{"formula": "α-AlF3(01-12) at its sixfold site", "case": "reaction Al* + 3 F* + 2 Hdmae(g) → Al vacancy + AlF(dmae)2(g) + 2 HF(g) (dmae = 2-dimethylaminoethoxide) at a top Al atom (originally bonded to 6 F), 1.92 nm² cell", "xc": "HSE06-D3(BJ)//r2SCAN+rVV10", "remark": "r2SCAN+rVV10 missed its lab check on which materials etch", "overall reaction energy per removed atom [eV]": 4.31}
{"formula": "amorphous HfO2 with 6.7 F per nm²", "case": "reaction Hf* + 4 F* + Zn(C2H5)2(g) → Hf vacancy + HfF3(C2H5)(g) + ZnF(C2H5)(g) at a top Hf atom (originally bonded to 5 F and 1 O), 1.19 nm² cell", "xc": "rev-vdW-DF2//r2SCAN+rVV10", "remark": "r2SCAN+rVV10 missed its lab check on which materials etch; one patch of a glass that a learned potential made; the surface is metastable, as it has a lower form", "overall reaction energy per removed atom [eV]": 4.41}
{"formula": "fluorinated (0001)-oriented alpha-phase Al₂O₃, fluorine areal density 15.3×10¹⁴ cm⁻²", "case": "reaction Al* + 3 F* + Hdmae(g) → Al vacancy + AlF2(dmae)(g) + HF(g) (dmae = 2-dimethylaminoethoxide) at a top Al atom (originally bonded to 3 O and 3 F), 1.37 nm² surface cell", "xc": "rev-vdW-DF2//r2SCAN+rVV10", "remark": "r2SCAN+rVV10 missed its lab check on which materials etch", "overall reaction energy per removed atom [eV]": 3.23}
{"formula": "(100)-oriented HfF₄ surface", "case": "reaction Hf* + 4 F* + 2 HI(g) → Hf vacancy + HfF2I2(g) + 2 HF(g) at a top Hf atom (originally bonded to 6 F), 1.52 nm² surface cell", "xc": "RPBE//r2SCAN+rVV10", "remark": "r2SCAN+rVV10 missed its lab check on which materials etch", "overall reaction energy per removed atom [eV]": 1.52}